Simulation summary

At the HSE06 hybrid DFT level, orthorhombic Ag2Al6AsP3Te4 [Fmm2] shows a mean interatomic distance between phosphorus and its 4 nearest neighbouring atoms of 2.413 Å.